Q: What does r²SCAN+rVV10 shifted to the HSE06 gap give for C24H22I6S6 [P-1]?
A: The long-wavelength refractive index is 2.42, the optical permittivity ε_opt is 5.88, the long-wavelength birefringence is 0.968, the optical anisotropy Δn (589 nm) is 3.290, the direct absorption onset at α = 1 μm⁻¹ is 1.47 eV and the calculated excess of the optical onset over the energy gap is 0.02 eV.